- gallium monoarsenide in F-43m, Fe replacing Ga at a full screw dislocation, Burgers vector 1/2⟨110⟩, line along ⟨110⟩, core structure: glide set, reconstructed with a double period, one defect per 16.0 Å of line: r2SCAN (remark: this method missed its lab check in Si) defect–dislocation interaction energy at defect charge q = -1, with attraction counted as positive 0.49 eV, defect–dislocation interaction energy at defect charge q = 0, with attraction counted as positive 0.26 eV
- AlN(10-10) with coadsorbed OH (one on each surface Al) and H (one on each surface N), etch step *Al + *NH + HCl(g) + H2O(g) → *Al-Cl + *NH-H + H2O(g) (HCl splitting its H-Cl bond over Al and NH, with H2O as the proton's relay), cell area 0.93 nm²: HSE06-D3(BJ)//r²SCAN+rVV10 (remark: the surface is metastable, as it has a lower form) calculated HOMO–LUMO gap of the thin slab before the step, including surface states 5.85 eV, highest occupied orbital energy of the initial slab on the absolute vacuum scale -7.55 eV, E_LUMO (slab, before reaction, vs. vacuum) -1.69 eV, calculated thin-slab band gap including surface states after the reaction step and removal of any gaseous product 5.76 eV, E_HOMO − E_vac of the slab (after the step, any gaseous product desorbed) -7.84 eV, bottom of the slab's unoccupied states relative to vacuum at the end of the step, with any evolved gas removed -2.08 eV
- transition state of the gas-phase protolysis Co(Me-amd)2 + N2H4 → Co(Me-amd)(NH2NH) + HMe-amd, quartet path; HMe-amd: N,N'-dimethylacetamidine, Me-amd: N,N'-dimethylacetamidinate: ωB97X-D3(BJ) distance between the Co and N atoms of the bond being broken 2.00 Å, MBO(Co–N) for the breaking bond 0.57, distance between the H and N atoms of the bond being broken 1.34 Å, MBO(H–N) for the breaking bond 0.55, r(Co–N) for the bond being formed 1.99 Å, MBO(Co···N) for the bond being formed 0.66
- B3 aluminium arsenide, Ge atom occupying an Al lattice site, total magnetization (μB): 0 for q = +1, 1 for q = 0: DD-r²SCAN (remark: such barriers missed their lab check, and real ones can be far lower) non-radiative electron-capture barrier by Marcus theory, starting from charge state +1 0.03 eV
- rutile GeO2 in P42/mnm, Al on Ge's site next to Si on Ge's site, in its lowest form at each charge: r2SCAN (remark: not checked against measurements) P_min (q = -1, E_F at VBM), lowest principal value of the elastic dipole tensor P_ij (P > 0 for expansion) -10.7 eV, middle of the three eigenvalues of the elastic dipole P, charge state q = -1, Fermi level pinned at the VBM, P > 0 for expansion -8.1 eV, largest elastic dipole eigenvalue at charge -1, Fermi energy at the valence-band maximum (positive if the lattice expands) -5.3 eV
- post-reaction complex for the gas-phase ligand metathesis MoOF4 + Zn(C2H5)2 → MoO(C2H5)F3 + Zn(C2H5)F, in the singlet electronic state: ωB97X-D3(BJ) Mo–F distance (bond broken in the reaction) 2.15 Å, molybdenum-fluorine bond order from Mayer analysis for the bond that the reaction breaks 0.40, Zn–C distance (bond broken in the reaction) 3.93 Å, zinc-carbon bond order from Mayer analysis for the bond that the reaction breaks 0.00, distance between the Mo and C atoms that become bonded in the reaction 2.09 Å, Mayer bond order of the new Mo–C bond made by the reaction 1.14
- Rh(hfac)(CO) adsorbed on Rh(100), hfac: hexafluoroacetylacetonate: RPBE//rev-vdW-DF2 (remark: the same calculation in rev-vdW-DF2 missed its lab check) formation energy E_f with respect to solid rhodium and gaseous CH4, H2O, HF and H2 12.91 eV
- amorphous In-Ga-Zn oxide (In:Ga:Zn = 4:2:3), O atom (neighbours Ga at 1.90 Å (which has 4 O), Zn at 2.06 Å (4 O), In at 2.10 Å (4 O), In at 2.29 Å (5 O); 2.2 Å from the defect) at an O vacancy (charge +2; the missing O was bonded to 2 In, 1 Ga and 1 Zn; nearest metals In at 2.1 Å, Zn at 2.3 Å, Ga at 2.5 Å, In at 2.7 Å and In at 3.4 Å): LAK with a full core hole on r²SCAN geometries (remark: such values missed their lab check; a learned potential made the glass) O K-edge XAS onset shift vs. the same atom in the defect-free structure 0.18 eV, O K-edge XANES centroid shift (same atom, with defect minus without) -0.03 eV
- bare β-Si3N4(0001), Hf atom (in C11H22HfN3; bonded to 3 N and 5 C, and to N of the surface) of reacted HfCp(NMe2)3 (split into C11H22HfN3 (on N and Si) and H (on N)), coverage 0.67 per nm²: r²SCAN ΔSCF on r²SCAN+rVV10 geometries (remark: not checked against measurements; the surface is metastable, as it has a lower form; other products may be lower; less sure for a transition metal in a compound) Hf 4f7/2 binding energy shift with respect to Hf coordinated by 3 N and 5 C in gas-phase CpHf(NMe2)3 1.69 eV, initial-state part of the Hf 4f7/2 shift (relative to Hf bonded to 3 N and 5 C in gaseous HfCp(NMe2)3) 2.81 eV, final-state (screening) part of the Hf 4f7/2 shift (relative to Hf bonded to 3 N and 5 C in gaseous HfCp(NMe2)3) -1.12 eV
- interstitial F near the interface of amorphous HfO2 on amorphous In3GaZn2O8, 0.6 Å into the amorphous HfO2 from interface 2, bonded to 1 Hf at charge +1, bonded to 2 Hf at charge -1: HSE06 (remark: one site in one model; a metastable level; includes a wider rearrangement of the stack; involves a charge at which the stack's own anions bond to each other; not converged with the cell's size; this method missed its lab check) +1/0 CTL referenced to the VBM of amorphous In3GaZn2O8 1.61 eV, (+1/0) charge transition level below the CBM of amorphous In3GaZn2O8 0.65 eV, +1/0 CTL referenced to the VBM of amorphous HfO2 1.57 eV, (+1/0) charge transition level below the CBM of amorphous HfO2 3.99 eV
- the gas-phase reaction LaCp2(OiPr) → LaCp2 + OiPr: a collision-limit estimate on PBE0-D3(BJ) (remark: not checked against measurements) upper-limit estimate of log10(k_∞ / s⁻¹) at T = 200 °C -31.2, upper-limit estimate of log10(k_∞ / s⁻¹) at T = 300 °C -22.4, upper-limit estimate of log10(k_∞ / s⁻¹) at T = 400 °C -16.2
- bare Ru(0001), C atom (bonded to O and 2 C, and to Ru of the surface; one of 2 alike) of intact adsorbed 2,2,6,6-tetramethyl-3,5-heptanedione (enol), coverage 0.63 per nm²: RPBE ΔSCF on r²SCAN+rVV10 geometries (remark: not checked against measurements) core-level C 1s binding-energy shift (relative to C bonded to O and 2 C in gaseous Hthd, a mean over 2 such atoms, after adding the adsorbate-free surface's work function) -2.17 eV
- clean Al(111) surface, reacted H2O2 (split into H2O (on Al) and O (on Al)), adsorbate coverage of 0.91 per nm²: r²SCAN on r²SCAN+rVV10 geometries (remark: other products may be lower) Φ (with adsorbate) 3.38 eV
- amorphous In-Ga-Zn oxide (In:Ga:Zn = 3:2:1), O atom (of a hydroxyl; neighbours In at 2.12 Å (which has 6 O), In at 2.26 Å (6 O); H at 0.976 Å; 0.98 Å from the defect) at interstitial H (charge +1; as a hydroxyl; nearest metals Ga at 2.5 Å, In at 2.6 Å, In at 2.7 Å, In at 2.8 Å and In at 2.8 Å): LAK ΔSCF on r²SCAN geometries (remark: a learned potential made the glass; without the cell's charged background, about 0.2 eV higher per unit of positive charge) O 1s core-level shift (CLS) from the mean O binding energy in the pristine film 1.25 eV
- reaction Ni(CH2CHCH2)* + H* → Ni* + CH3CHCH2* on Ni/Si-terminated NiSi(010) (axes b < a < c): harmonic transition-state theory on optB88-vdW//rev-vdW-DF2 (remark: the same calculation in rev-vdW-DF2 missed its lab check on barriers) lg(k_f/s⁻¹) at 200 °C, site-normalised, unit coverages 2.3, lg(k_f/s⁻¹) at 300 °C, site-normalised, unit coverages 4.2, lg(k_f/s⁻¹) at 400 °C, site-normalised, unit coverages 5.5, log10 k_b (s⁻¹ per site, unit coverages) at 300 °C 2.7
- (111)-oriented beryllium selenide surface in F-43m, Be termination, Se site 0.29 Å deeper than the outermost atom, 20.9 Å slab with Se-terminated back face, cleaved at a 2.24 Å interplanar gap, geometry optimized with 1×1 periodicity: r2SCAN (remark: may depend on the slab's thickness) out-of-plane displacement Δz from the bulk site (positive outward) 0.09 Å, lateral atomic relaxation from the bulk-truncated position 0.00 Å, Bader charge -1.78 e, nearest Se–Be separation 2.129 Å, on-site magnetic moment m 0.02 Bohr magnetons
- gaseous Sc(NMe2)3⁺, doublet, cation of: tris(dimethylamido)scandium: ωB97X-D3(BJ) zero-point energy 6.636 eV
- rutile GeO2 (P42/mnm) with W on 2.08% of the Ge sites (7.5×10²⁰ cm⁻³), periodic array of neutral dopants, at the undoped r2SCAN lattice, site symmetry mmm, no spin-orbit coupling: r2SCAN (remark: the same calculation in HSE06 missed its lab check; another form is close in energy, and other methods may prefer it; dopant states pin the Fermi level, so the carrier count is an estimate) Fermi level relative to the valence band maximum 2.792 eV, blue shift of the absorption edge 0.377 eV
- cobalt metal in P63/mmc, under [2-1-13] uniaxial tensile stress: PBEsol Cauchy stress at 1% tensile strain 3.19 GPa, Cauchy stress at 2.5% tensile strain 7.50 GPa, Cauchy stress at 5% tensile strain 13.6 GPa, Cauchy stress at 7.5% tensile strain 17.7 GPa
- Si0.5Ge0.5(100) slab with one Si-bound OH and one Ge-bound H per dimer, alternating between the two sides of the row, N atom (in C8H25N4Zr; bonded to H, 2 C and Zr) of reacted Zr(NMe2)4 (turned into C8H25N4Zr (with H from the slab, on O)), adsorbate coverage of 0.82 per nm²: HSE06 ΔSCF on r²SCAN+rVV10 geometries (remark: not checked against measurements; one random arrangement of the alloy; other products may be lower) N 1s BE shift vs. N bonded to 2 C and Zr in TDMAZ vapor 1.51 eV
- substitutional Er on the Al site at the 180° domain wall lying in the (11-20) plane of wurtzite AlN, armchair-type inversion boundary, defect charge 0, wall area per defect 107 Å²: PBEsol on r²SCAN+rVV10 geometries (remark: not checked against measurements) E_bind (defect–wall, positive when attractive) 0.024 eV, unsigned energy difference of the defect between the two domains 0.000 eV
- amorphous Ga2O3, O atom (bonded to 3 Ga; 2.64 Å from the defect) at an O vacancy holding one H (charge +1; as H on metal; the missing O was bonded to 3 Ga; nearest metals Ga at 1.6 Å, Ga at 2.8 Å, Ga at 3.0 Å, Ga at 3.1 Å and Ga at 3.3 Å): LAK on r²SCAN geometries (remark: such values missed their lab check; a learned potential made the glass) ¹⁷O NMR quadrupolar coupling parameter C_Q 4.72 MHz
- aqueous cleavage of the Si-O bond of Si-OH at a corner of the cage Si4O6, whose other corners bear H (a cluster model of SiO2) by acid hydrolysis with H3O⁺, with 3 extra explicit water molecules and 1 M etchant, via an associative route: PBE0-D3(BJ)/SMD//B3LYP-D4 (remark: this method missed its lab check; the change with temperature is unreliable; probably too high, as the hydronium must stay beside the bond) log10 of the reaction rate per bond in 1/s from the Eyring equation at 80 °C with 1 M etchant 0.7, log10 of the reaction rate per bond in 1/s from the Eyring equation at 160 °C with 1 M etchant 1.0
- rhombohedral dibismuth triselenide, Mg in an interstitial position: HSE06 (remark: a further charge may be stable; a lower state may be missing; this method missed its lab check) highest stable defect charge state 2 e, lowest thermodynamically stable charge state 0.00 e